Simulation summary

gas-phase abstraction MoH2Cp2 + NH2 → MoHCp2 + NH3 by ωB97X-D3(BJ) => Hirshfeld charge on the Mo in the first product 0.36 e, N-H distance (new bond in the second product) 1.01 Å, N-H Mayer bond order (new bond in the second product) 1.00, Hirshfeld charge on the N in the second product -0.33 e